Computed values

We ran HSE06 on r²SCAN geometries on an In atom (neighbours O at 2.08, 2.13, 2.13, 2.22 and 2.39 Å; nearest metal Zn at 3.13 Å; 2.81 Å from the defect) at an O vacancy holding one H (charge 0; as H on metal; the missing O was bonded to 3 In and 1 Ga; nearest metals In at 1.9 Å, Zn at 2.1 Å, In at 2.3 Å, Ga at 3.0 Å and Ga at 3.5 Å) in amorphous InGaZnO4 of low density (5.53 g/cm³) (remark: not checked against measurements; a learned potential made the glass; this method's Ga and In couplings were 30 to 70% too small in two measured radicals; the isotropic part lacks core polarization; this form is never the stable one in HSE06) and found that its ¹¹⁵In Fermi contact hyperfine coupling is 299 MHz, its A_min(¹¹⁵In) (hyperfine principal value of smallest magnitude) is 292 MHz, its second-strongest principal hyperfine coupling to the indium-115 nucleus is 293 MHz and its ¹¹⁵In hyperfine interaction along the principal axis of strongest coupling is 313 MHz.